Q: What does rSCAN give for scandium arsenide [Pm-3m] (on the lattice of ScSb)?
A: The density of states within about 0.2 eV of the Fermi level is 0.654 states/eV per atom.